Task: estimate the r²SCAN result for MoP₂ (C2/m, monoclinic) (under an applied pressure of 9 GPa).
Answer: longest distance from P to its first shell of neighbours 2.729 Å and change in volume -4.387 %

Q: What does PET-MAD-S 1.6 (machine-learned potential) give for AlGaPSb (Pmm2, orthorhombic) (biaxially strained by +2% in the (010) plane)?
A: The volume is 25 Å³/atom.

Task: estimate the r²SCAN result for Ba₂CuGa₂Zn (P6̄m2, hexagonal).
Answer: calculated band gap 0.0 eV

Q: What does HSE give for Cu₂LiNi (P4/mmm, tetragonal)?
A: The volume is 12 Å³/atom.

Task: estimate the optB88-vdW result for rhombohedral alite (Ca₃O₅Si) (uniaxial [0001] strain of +1%, laterally clamped).
Answer: calculated band gap 3.4 eV

Task: estimate the vdW-DF2 result for AuCuPt₄ (P4/mmm, tetragonal).
Answer: density of states within about 0.2 eV of the Fermi level 1.205 states/eV per atom

Task: estimate the HSE result for As₃Ga₃Se₂Te₄ (P1̄, triclinic).
Answer: energy of formation 0.0 eV/atom

Task: estimate the DD-PBE0 result for BeCdHg₃S₅ (R3m, rhombohedral).
Answer: calculated band gap 1.0 eV

Task: estimate the r²SCAN result for Mg₄O₈SiSn (F4̄3m, cubic).
Answer: energy of formation -2.8 eV/atom

Q: What does HSE give for AsBa₃H₃Mg₃Sb₂ (R3, rhombohedral)?
A: The calculated band gap is 2.3 eV.

Task: estimate the GGA-PBEsol result for Pb₃Se₂Sn₃Te₄ (C2/m, monoclinic) (biaxially strained by +3% in the (010) plane) (remark: doubtful: differences from other cells or methods may come from unequal k-meshes, smearings or other settings).
Answer: lowest optical phonon at the zone centre (negative if imaginary) -44.84 cm⁻¹

Q: What does LMBJ give for GaIn₂Na₃O₆ (P3̄1m, trigonal) (uniaxial [0001] strain of +2%, laterally clamped)?
A: The calculated band gap is 4.9 eV.